DFT results

r2SCAN+rVV10 run on Sn12Ge29Si9Te50 glass (remark: a learned potential made the glass; this method failed its lab check; its conductivities tend to be low) finished: harmonic Allen-Feldman heat conductivity at 300 K = 0.154 W/(m·K), coefficient of thermal diffusivity at 300 K = 0.122 mm²/s
r2SCAN+rVV10 run on (HfO2)0.84(TiO2)0.16 glass (remark: a learned potential made the glass; this method failed its lab check; its conductivities tend to be low) finished: harmonic Allen-Feldman heat conductivity at 300 K = 0.874 W/(m·K), coefficient of thermal diffusivity at 300 K = 0.337 mm²/s
r2SCAN+rVV10 run on (BaO)0.4(HfO2)0.3(ZrO2)0.3 glass (remark: a learned potential made the glass; this method failed its lab check; its conductivities tend to be low) finished: harmonic Allen-Feldman heat conductivity at 300 K = 0.587 W/(m·K), coefficient of thermal diffusivity at 300 K = 0.286 mm²/s
r2SCAN+rVV10 run on Si0.78Al0.22O0.515N0.916 glass (remark: a learned potential made the glass; this method failed its lab check; its conductivities tend to be low) finished: harmonic Allen-Feldman heat conductivity at 300 K = 1.26 W/(m·K), coefficient of thermal diffusivity at 300 K = 0.610 mm²/s
r2SCAN+rVV10 run on Ge40Se39S21 glass (remark: a learned potential made the glass; this method failed its lab check; its conductivities tend to be low) finished: harmonic Allen-Feldman heat conductivity at 300 K = 0.182 W/(m·K), coefficient of thermal diffusivity at 300 K = 0.129 mm²/s
r2SCAN+rVV10 run on (TiO2)0.718(Ta2O5)0.237(Lu2O3)0.045 glass (remark: a learned potential made the glass; this method failed its lab check; its conductivities tend to be low) finished: harmonic Allen-Feldman heat conductivity at 300 K = 0.832 W/(m·K), coefficient of thermal diffusivity at 300 K = 0.343 mm²/s
r2SCAN+rVV10 run on (ZrO2)0.83(WO3)0.17 glass (remark: a learned potential made the glass; this method failed its lab check; its conductivities tend to be low) finished: harmonic Allen-Feldman heat conductivity at 300 K = 0.907 W/(m·K), coefficient of thermal diffusivity at 300 K = 0.378 mm²/s
r2SCAN+rVV10 run on 57.5SiO2-18.3CaO-9.9MgO-11Na2O-3.3Li2O glass (mol%) (remark: a learned potential made the glass; this method failed its lab check; its conductivities tend to be low) finished: harmonic Allen-Feldman heat conductivity at 300 K = 0.831 W/(m·K), coefficient of thermal diffusivity at 300 K = 0.405 mm²/s
r2SCAN+rVV10 run on (HfO2)0.52(TiO2)0.26(ZrO2)0.22 glass (remark: a learned potential made the glass; this method failed its lab check; its conductivities tend to be low) finished: harmonic Allen-Feldman heat conductivity at 300 K = 0.900 W/(m·K), coefficient of thermal diffusivity at 300 K = 0.350 mm²/s
r2SCAN+rVV10 run on amorphous Nb47Ti47Si6 oxide (remark: a learned potential made the glass; this method failed its lab check; its conductivities tend to be low) finished: harmonic Allen-Feldman heat conductivity at 300 K = 0.926 W/(m·K), coefficient of thermal diffusivity at 300 K = 0.400 mm²/s
r2SCAN+rVV10 run on amorphous Hf88Ti12 oxide (remark: a learned potential made the glass; this method failed its lab check; its conductivities tend to be low) finished: harmonic Allen-Feldman heat conductivity at 300 K = 0.867 W/(m·K), coefficient of thermal diffusivity at 300 K = 0.335 mm²/s
r2SCAN+rVV10 run on Ge49Se51 glass (remark: a learned potential made the glass; this method failed its lab check; its conductivities tend to be low) finished: harmonic Allen-Feldman heat conductivity at 300 K = 0.201 W/(m·K), coefficient of thermal diffusivity at 300 K = 0.135 mm²/s
r2SCAN+rVV10 run on (La2O3)0.399(HfO2)0.601 glass (remark: a learned potential made the glass; this method failed its lab check; its conductivities tend to be low) finished: harmonic Allen-Feldman heat conductivity at 300 K = 0.752 W/(m·K), coefficient of thermal diffusivity at 300 K = 0.333 mm²/s
r2SCAN+rVV10 run on Si49N11H40 glass (at.%, 1.806 g/cc) (remark: a learned potential made the glass; this method failed its lab check; its conductivities tend to be low) finished: harmonic Allen-Feldman heat conductivity at 300 K = 0.426 W/(m·K), coefficient of thermal diffusivity at 300 K = 0.260 mm²/s
r2SCAN+rVV10 run on (Nb2O5)0.212(SiO2)0.085(TeO2)0.703 glass (remark: a learned potential made the glass; this method failed its lab check; its conductivities tend to be low) finished: harmonic Allen-Feldman heat conductivity at 300 K = 0.579 W/(m·K), coefficient of thermal diffusivity at 300 K = 0.279 mm²/s
r2SCAN+rVV10 run on Si0.87Mg0.13O0.877N0.662 glass (remark: a learned potential made the glass; this method failed its lab check; its conductivities tend to be low) finished: harmonic Allen-Feldman heat conductivity at 300 K = 1.12 W/(m·K), coefficient of thermal diffusivity at 300 K = 0.565 mm²/s